unsupported (100) nanosheet comprising 8 cationic layers of t-ZrO$_{2}$ (P42/nmc), Miller indices referred to a 3.6 × 3.6 × 5.2 Å cell, 5 H$_{2}$O adsorbed per 37 Å² surface cell on each side
functional: PBEsol on r²SCAN+rVV10 geometries
remark: the same calculation in r2SCAN+rVV10 missed its lab check; rough, as the bare film leaves this phase
average adsorption energy E$_{ads}$ per H$_{2}$O molecule, referenced to the clean slab (negative if favourable): -0.970 eV

a free-standing (112) film of 8 cation layers cut from tetragonal (P42/nmc) Hf0.5Zr0.5O2, indexed on a 3.6 × 3.6 × 5.2 Å cell, Hf and Zr in alternate planes, with 3 × (O replaced by 2 F) on each face per 37 Å² cell
functional: LDA on r²SCAN+rVV10 geometries
remark: not checked against measurements; the film left that phase as it relaxed, and what it became depends on the search; rough, as the bare film leaves this phase
ΔE$_{rxn}$ per O exchanged for 2 F (clean-slab reference, HF consumed, H$_{2}$O formed, negative if favored): -2.151 eV

polar o-phase (Pca21) HfO$_{2}$ (011) film with 8 layers of metal ions and vacuum on both sides, top and bottom surfaces each with 4 adsorbed H$_{2}$O per 37 Å² cell, polar direction c
functional: r²SCAN on r²SCAN+rVV10 geometries
remark: the same calculation in r2SCAN+rVV10 missed its lab check; includes the effect of the field from its faces' net charge; rough, as the bare film leaves this phase
average adsorption energy E$_{ads}$ per H$_{2}$O molecule, referenced to the clean slab (negative if favourable): -1.054 eV